First-principles data

When Ta₂CrCo [P4/mmm] is calculated with HSE, the B0 is 240 GPa. We ran HSE on Sr₂ScAuO₆ [Fm-3m] (at 6 gigapascals) and found that its calculated Eg (direct) is 3.465 eV. When Pb₃ZnS₄ [R-3m] is calculated with PET-MAD-S 1.6 (machine-learned potential), the lowest zone-center optical phonon frequency (negative if imaginary) is 19.12 cm-1. When ordered In₀.₅Ga₀.₅P₀.₂₅As₀.₇₅ [Cmm2] (P1-ordered, unlike-pair fraction 67%) is calculated with HSE03 (remark: doubtful: it includes the strain energy of another functional's geometry), the ΔE vs. Cmm2 order is 0.548 meV per atom.